We ran TM on a neutral O interstitial in Ru6IrAg [P4/mmm] (32-atom cell) and found that its average DOS within approximately ±0.4 eV of the Fermi level is 1.102 states/eV per atom.
When a palladium atom occupying a niobium lattice site (Pd_Nb) in NbIr [P4/mmm, tetragonal] (on 1 of 16 sublattice sites) is calculated with optB88-vdW, the average DOS within approximately ±0.4 eV of the Fermi level is 0.793 states/eV per atom.
When Nb2Mo2CN3 [P2/m, monoclinic] is calculated with DFT (r2SCAN), the average DOS within approximately ±0.4 eV of the Fermi level is 0.259 states/eV per atom.
We ran DFT (PBEsol) on a selenium atom occupying a scandium lattice site (Se_Sc) in rock-salt ScN (on 1 of 27 sublattice sites) and found that its average DOS within approximately ±0.4 eV of the Fermi level is 0.063 states/eV per atom.
We ran DFT (r2SCAN) on a neutral chromium antisite on the copper site (Cr_Cu) in Cu2Cr3SbSe8 [R-3m, rhombohedral] (supercell of 28 atoms) and found that its average DOS within approximately ±0.4 eV of the Fermi level is 0.233 states/eV per atom, its near-E_F spin polarization is 38.85 %, its M_tot per cell is 20.39 Bohr magnetons and its maximum local spin moment is 3.542 Bohr magnetons.
When NbRh2Zn [I4/mmm, tetragonal] is calculated with DFT (PBEsol), the average DOS within approximately ±0.4 eV of the Fermi level is 0.389 states/eV per atom.
When Ba2F5 [Ibam] is calculated with optB88-vdW, the average DOS within approximately ±0.4 eV of the Fermi level is 1.117 states/eV per atom.
We ran hybrid DFT (HSE06) on a lead atom occupying a tin lattice site (Pb_Sn) in Sc6AlSn [P4/mmm, tetragonal] (on 1 of 4 sublattice sites) and found that its average DOS within approximately ±0.4 eV of the Fermi level is 1.229 states/eV per atom.
When a manganese atom occupying a titanium lattice site (Mn_Ti) (3-fold site) in WTiC2 [P31m, trigonal] (on 1 of 9 sublattice sites) is calculated with r²SCAN+rVV10, the average DOS within approximately ±0.4 eV of the Fermi level is 0.427 states/eV per atom.
We ran DFT (PBEsol) on a lithium atom occupying a silver lattice site (Li_Ag) in NbPd9Ag2 [P4/mmm, tetragonal] (on 1 of 4 sublattice sites) and found that its average DOS within approximately ±0.4 eV of the Fermi level is 0.827 states/eV per atom.
When Pb2UCoO6 [Fm-3m, cubic] is calculated with hybrid DFT (HSE06) (remark: doubtful), the average DOS within approximately ±0.4 eV of the Fermi level is 0.333 states/eV per atom and the near-E_F spin polarization is -99.70 %.
When a tungsten atom occupying a scandium lattice site (W_Sc) in ScZr2Fe [Pnma, orthorhombic] (doped with 12.5% tungsten) is calculated with SCAN+rVV10, the average DOS within approximately ±0.4 eV of the Fermi level is 1.049 states/eV per atom.